Simulation summary

Calculations on cubic antiperovskite SnBa₃O (ε_[001] = -1.5%, uniaxial) with MACE-MPA-0 (machine-learned potential) yield a strain energy per atom of 1.529 meV/atom and a longitudinal stress in uniaxial tension (+) or compression (−) of -1.003 GPa.

Calculations on monoclinic AuAgLa₆O₁₂ (C2/m) (ε_biax = -3% in the (001) plane) with DFT-HSE06 (remark: doubtful: two programs disagree under PBEsol) yield a strain energy per atom of 24.34 meV/atom.